Computed values

reaction Ti(CH3CH(CH3)O)4* → Ti(CH3CH(CH2)O)(CH3CH(CH3)O)3* + H* on Si/Ti-terminated C54-TiSi2(131) (axes a < b < c)
functional: optB88-vdW//rev-vdW-DF2
remark: this method puts whole depositions too far uphill
energy change of the surface reaction, each species adsorbed on its own: 0.27 eV

HfAl2O5 in the amorphous state, reaction Al-O + H2 → Al-H + H-O of one molecule with one Al-O bond, minimum over the sampled bonds of this type
functional: r²SCAN on r²SCAN+rVV10 geometries
remark: the same calculation in r2SCAN+rVV10 missed its lab check on reaction energies; a learned potential made the glass; the search is unsure in glasses with a metal; the attacked bond doesn't fully break
energy change on reaction, starting from the free gas and the gas-free glass (negative when favoured): 0.73 eV

reaction AlH(Cp)* → Al(Cp)* + H* on Al/Ru-terminated RuAl(110)
functional: optB88-vdW//rev-vdW-DF2
remark: this method puts whole depositions too far uphill; an adsorbate's ring lies on the surface, and has nearly left its metal
energy change of the surface reaction, each species adsorbed on its own: 0.10 eV

silicon (001)-2x1 passivated with hydrogen except at the sites involved, reaction SnH3* + H* → SnH2* + H2(g) (elimination from an adsorbed fragment; the group's H leaves with the other site's H) at the two atoms of one dimer (Si-SnH3 and Si-H), simulation box cross-sectional area: 2.36 nm2
functional: rev-vdW-DF2//r²SCAN+rVV10
remark: not checked against measurements
reaction energy to the infinitely separated products, at the most favorable site found: 0.97 eV

reaction Ir(MeCp)(cod)* + O* → Ir(cod)* + cyclo[C(CH3)CH(O)CHCHCH]* on Ir(100), cod: 1,5-cyclooctadiene
functional: rev-vdW-DF2
remark: this method puts whole depositions too far uphill
energy change of the surface reaction, each species adsorbed on its own: -3.31 eV

NH3_ads + Cl_ads → NH2_ads + HCl_ads on mixed Al/Cu-terminated θ-CuAl2(101)
functional: rev-vdW-DF2
remark: not checked against measurements
energy change of the surface reaction, each species adsorbed on its own: 1.20 eV

Ge(110), with one H on each top Ge atom, etch step (*Ge)(*GeH)GeCl2 + Cl2(g) → (*GeH)GeCl3 + *GeCl (Cl2 breaking the Ge-Ge back bond; once the site has reacted with 1 HCl), 1.36 nm² cell
functional: RPBE//r²SCAN+rVV10
remark: not checked against measurements
ΔE from the separated reactants to the product: -3.12 eV

α-cristobalite SiO2(101) with a single-silanol surface concentration of 4.9 × 10¹⁴ cm⁻², reaction O-SiH2(NHtBu)* + HCOOH → O-SiH2(O2CH)* + tBuNH2 (co-reactant's ligand exchange; following O-H* + SiH2(NHtBu)2 → O-SiH2(NHtBu)* + tBuNH2; the grafted Si is bonded to one O of the surface), simulation box cross-sectional area: 1.63 nm2
functional: rev-vdW-DF2//r²SCAN+rVV10
remark: not checked against measurements; the by-product is still bonded
pre-desorption reaction energy E_rxn (vs. separated reactants): -0.37 eV
desorption energy of the gas-phase product: 0.43 eV

H–I bond cleavage in HI* on Si-terminated tetragonal WSi2(112) precovered to 6.4 I per nm², slab area 1.24 × 10⁻¹⁴ cm² per cell
functional: rev-vdW-DF2
remark: not checked against measurements; the surface itself rearranges
energy change of the surface reaction, each species adsorbed on its own: -0.92 eV

La2O3 in the amorphous state, reaction La-O + HBr → La-Br + H-O of one molecule with one La-O bond, local geometry of one site picked for a low-energy final state: 2.36 Å bond from the attacked La (6 O ligands) to the leaving O (bound to 3 La, angles to the bond 105° and 114°)
functional: PBE0-D3(BJ) on r²SCAN+rVV10 geometries
remark: the same calculation in r2SCAN+rVV10 missed its lab check on reaction energies; a learned potential made the glass; other bonds change too; the search is unsure in glasses with a metal; the molecule falls apart with no barrier; the attacked bond doesn't fully break
energy change on reaction, starting from the free gas and the gas-free glass (negative when favoured): -3.05 eV

conversion of adsorbed Hf(NH2)Br2 to adsorbed Hf(HBr)(NH)Br on the Hf/N-terminated HfN(100) surface
functional: optB88-vdW//rev-vdW-DF2
remark: this method puts whole depositions too far uphill
energy change of the surface reaction, each species adsorbed on its own: 2.23 eV

Si2H6_ads + Cl_ads → SiH3SiH2_ads + HCl_ads on the NiSi(010) surface (axes b < a < c) terminated by both Ni and Si
functional: rev-vdW-DF2
remark: not checked against measurements; an adsorbate has partly split
energy change of the surface reaction, each species adsorbed on its own: 0.94 eV

WO3 in the amorphous state, reaction W-O + HF → W-F + H-O of one molecule with one W-O bond, mean value for 3 representative bonds
functional: r²SCAN+rVV10
remark: this method missed its lab check on reaction energies; a learned potential made the glass; its cells are open ones, with large voids; the search is unsure in glasses with a metal; at some sites the attacked bond doesn't fully break
energy change on reaction, starting from the free gas and the gas-free glass (negative when favoured): -0.13 eV

splitting of surface-bound MoOI2 into surface-bound MoI2 and one oxygen adatom on the molybdenum/silicon-terminated (110) face of tetragonal MoSi2
functional: RPBE//rev-vdW-DF2
remark: this method puts whole depositions too far uphill
energy change of the surface reaction, each species adsorbed on its own: 0.29 eV

HCHO* → HCO* + H* on Mo(110) precovered with 2.9 (CH3)3CN/nm², slab area 1.75 × 10⁻¹⁴ cm² per cell
functional: rev-vdW-DF2
remark: not checked against measurements
energy change of the surface reaction, each species adsorbed on its own: -0.40 eV

amorphous La2Si2O7, reaction Si-O + CH3OH → Si-OCH3 + H-O of one molecule with one Si-O bond, mean over 3 typical bonds
functional: r²SCAN+rVV10
remark: this method missed its lab check on reaction energies; a learned potential made the glass; the search is unsure in glasses with a metal
energy change on reaction, starting from the free gas and the gas-free glass (negative when favoured): 1.20 eV

Cl-covered monoclinic HfO2(-111), 9.2 Cl atoms/nm², ligand transfer Cl* + Al(CH3)3 → CH3* + AlCl(CH3)2, which hands CH3 to a top Hf atom (originally bonded to 4 O and 3 Cl), periodic surface cell, 1.31 nm² in area
functional: RPBE//r²SCAN+rVV10
remark: not checked against measurements; a far lower form of the product probably exists; includes the strain of a crowded layer
E_rxn, isolated reactants to isolated products: 0.30 eV
energy of the adsorbed product state with respect to the separated reactants: 0.56 eV
product desorption energy: -0.26 eV

reaction Al(N(CH3)2)2(acac)* → Al(N(CH3)2)(acac)* + N(CH3)2* on Al-terminated Ni2Al3(10-11), acac: acetylacetonate
functional: optB88-vdW//rev-vdW-DF2
remark: this method puts whole depositions too far uphill
energy change of the surface reaction, each species adsorbed on its own: -0.17 eV

the reaction Rh(hfac)(CO)* → Rh(CO)* + hfac* on Rh(100), hfac: hexafluoroacetylacetonate
functional: r²SCAN+rVV10//rev-vdW-DF2
remark: this method puts whole depositions too far uphill
energy change of the surface reaction, each species adsorbed on its own: 0.34 eV

adsorbate-free monoclinic ZrO2(001), etch step *ZrCl2 + HCl(g) → *ZrCl2-Cl + H (on 1 O), where Cl is shared with Zr (HCl splitting its H-Cl bond; once the site has reacted with 2 HCl), simulation box with 1.07 nm² in-plane area
functional: HSE06-D3(BJ)//r²SCAN+rVV10
remark: not checked against measurements; the surface is metastable, as it has a lower form
reaction energy ΔEr (product relative to isolated reactants): -1.37 eV
lowest-energy-product ΔE for the same dissociation, from separated reactants, bonding may differ from the equation: -1.43 eV

the reaction iPr-dad* → 2 CH3CH(CH3)NCH* on Al-terminated NiAl(100), iPr-dad: 1,4-diisopropyl-1,4-diazabutadiene
functional: RPBE//rev-vdW-DF2
remark: not checked against measurements
energy change of the surface reaction, each species adsorbed on its own: -1.03 eV

amorphous Si2N2O with surface concentrations [NH2] = 1.7 nm⁻², [OH] = 3.4 nm⁻² and [NH] = 3.4 nm⁻², etch step (*NH)(*O)Si(OH)2 + H2O(g) + H2O(g) → (*O)Si(OH)3 + *NH2 + H2O(g) (H2O breaking the Si-N back bond, with a second H2O as the proton's relay; once the site has reacted with 1 H2O), at the Si atom initially coordinated to three O at 1.62, 1.63 and 1.66 Å and one N at 1.71 Å, breaking the 1.71 Å bond, 1.18 nm² supercell
functional: HSE06-D3(BJ)//r²SCAN+rVV10
remark: not checked against measurements; its edge-sharing tetrahedra may be unusually reactive; one patch of a glass that a learned potential made; one site of one small amorphous model; the surface is metastable, as it has a lower form
E(separated products) − E(separated reactants): 0.82 eV
energy change on forming the adsorbed products from the separated reactants: 0.25 eV
desorption energy of the gas-phase product: 0.57 eV

reaction MoO2Cl2* + SiI3* → MoO2Cl* + SiClI3* on the Si-terminated Mo5Si3(110) surface
functional: optB88-vdW//rev-vdW-DF2
remark: this method puts whole depositions too far uphill
energy change of the surface reaction, each species adsorbed on its own: -0.50 eV

decomposition of chemisorbed or physisorbed SiCl3CH3 to surface-bound SiCl2CH3 and Cl on Co/Si-terminated CoSi2(110)
functional: optB88-vdW//rev-vdW-DF2
remark: not checked against measurements
energy change of the surface reaction, each species adsorbed on its own: -0.66 eV

HCl* → Cl* + H* step on Si-terminated NiSi2(111) carrying a preadsorbed silicon density of 10.4 per nm², slab area 1.15 × 10⁻¹⁴ cm² per cell
functional: r²SCAN+rVV10//rev-vdW-DF2
remark: not checked against measurements
energy change of the surface reaction, each species adsorbed on its own: -1.84 eV

Si4O5N2 in the amorphous state, reaction Si-N + H2 → Si-H + H-N of one molecule with one Si-N bond, cleavage of one typical 1.73 Å bond between the attacked Si (bonded to 2 O, 2 N) and N (bonded to 3 Si, at 131° and 131° to the cleaved bond)
functional: rev-vdW-DF2 on r²SCAN+rVV10 geometries
remark: the same calculation in r2SCAN+rVV10 missed its lab check on reaction energies; a learned potential made the glass; the attacked bond doesn't fully break
energy change on reaction, starting from the free gas and the gas-free glass (negative when favoured): 1.52 eV

amorphous SnO2, reaction Sn-O + H2 → Sn-H + H-O of one molecule with one Sn-O bond, at one 1.93 Å bond picked for a low transition state and for a low product, with the attacked Sn bonded to 5 O, and the leaving O to 2 Sn at an angle of 128° to the bond
functional: r²SCAN on r²SCAN+rVV10 geometries
remark: the same calculation in r2SCAN+rVV10 missed its lab check on reaction energies; a learned potential made the glass; the search is unsure in glasses with a metal; reducing the cations instead may be far more favourable; the attacked bond doesn't fully break
energy change on reaction, starting from the free gas and the gas-free glass (negative when favoured): -0.61 eV

(2×2) N-adatom reconstruction of InN(0001) (otherwise H-covered), reaction OH* + H* → H2O(g) (recombinative desorption) at an adatom and the nearest rest atom (N-H and In-OH), slab model with a 1.30 nm² lateral cell
functional: rev-vdW-DF2//r²SCAN+rVV10
remark: not checked against measurements
surface reaction energy excluding product desorption: 2.16 eV

reaction ZrF4* + AlCl3* → AlCl3F* + ZrF3* on Al-terminated D023-ZrAl3(110)
functional: r²SCAN+rVV10//rev-vdW-DF2
remark: this method puts whole depositions too far uphill
energy change of the surface reaction, each species adsorbed on its own: 0.94 eV

unpassivated IrO2(110) surface, etch step *OH + *OH → *O + H2O(g) (H2O forming from OH and a neighbouring OH; once the site has reacted with 2 HBr), periodic surface cell, 1.20 nm² in area
functional: r²SCAN+rVV10
remark: not checked against measurements; its electronic state is in doubt; other bonds change too; the initial surface may have a lower form
reaction energy to separated products at the most favourable site found: 2.67 eV

hydroxylated α-Al2O3 substrate, (0001) face, bridging OH site density 15.3 nm⁻², reaction O-H* + O-MoCl4* → (O)2MoCl3* + HCl (later ligand exchange; following O-H* + MoCl5 → O-MoCl4* + HCl; the grafted Mo is bonded to one O of the surface), slab model with a 1.37 nm² lateral cell
functional: rev-vdW-DF2//r²SCAN+rVV10
remark: not checked against measurements
reaction energy to separated products at the most favourable site found: 0.33 eV

Nb2O5 in the amorphous state, reaction Nb-O + H2 → Nb-H + H-O of one molecule with one Nb-O bond, at a typical Nb–O–Nb linkage of 139°, breaking bond 1.89 Å, target Nb bonded to 7 O, leaving O to 2 Nb
functional: PBE0-D3(BJ) on r²SCAN+rVV10 geometries
remark: the same calculation in r2SCAN+rVV10 missed its lab check on reaction energies; a learned potential made the glass; other bonds change too; the search is unsure in glasses with a metal; reducing the cations instead may be far more favourable; the attacked bond doesn't fully break
energy change on reaction, starting from the free gas and the gas-free glass (negative when favoured): 0.98 eV